Simulation summary

* V_O in a-InGaZnO₄ (cooling rate 270 K/ps), site average: HISS (remark: a learned potential made the glass; leaves out levels buried in the valence band, so may be too shallow; some of its traps are shallow in r2SCAN, and may ionise in a larger cell) occupied KS defect level relative to the CBM, charge state 0 -1.90 eV